DFT results

At the HSE level, a TaNb$_{6}$Ru$_{7}$(100) slab (C2/m, monoclinic) (thickness t = 9.2 Å) (remark: doubtful: it includes the strain energy of another functional's geometry) shows a surface energy of 2.9 J/m2. At the HSE level, a neutral vacancy on the Rh sublattice (next to 12 Rh) in Rh$_{3}$Cu (P-6m2, hexagonal) (36-atom supercell, Cu-rich conditions) (remark: doubtful: it includes the strain energy of another functional's geometry) shows a defect formation energy of 1.5 eV. At the PET-OMat-S (machine-learned potential) level, Hf$_{6}$Co$_{4}$Cu$_{5}$Au (Amm2, orthorhombic) shows a shear modulus (Hill average) of 50.85 GPa, a Young's modulus (Hill average) of 136.0 GPa, a highest zone-centre vibration of the computed cell of 218.6 cm⁻¹, an energy of mixing from Hf3Co2Au3 and Hf3Co2Cu3 in the P-62m structure of -2.654 meV/atom, a Poisson's ratio (Hill average) of 0.338 and a longitudinal speed of sound in a polycrystal of 4.155 km/s. According to rev-vdW-DF2, Sb substituting for Sn in HfTaSn2S8 (C2/m) (1 in 4) (remark: doubtful: it includes the strain energy of another functional's geometry) has a substitution energy of 1.0 eV. At the GGA-PBEsol level, the (110) surface of HgZnSe2 (I-42d) (4.2 Å film) shows a surface energy of 0.2 J/m2. At the WC level, a Rb(001) slab (I4/mmm, tetragonal) (thickness t = 21.3 Å) shows a density of states within about 0.2 eV of the Fermi level of 0.837 states/eV per atom. According to GGA-PBEsol, a GaAl$_{3}$AsSb$_{3}$(11-20) slab (P3m1, trigonal) (thickness t = 8.5 Å) has an electron affinity of 3.9 eV. At the GGA-PBEsol level, MnPd$_{2}$Au (P4/mmm, tetragonal) shows an elastic constant C13 of 153.5 GPa, an elastic constant C33 of 247.4 GPa, an elastic constant C44 of 103.4 GPa, a largest spin moment on one atom of 3.988 μB and a Poisson's ratio (Hill average) of 0.318.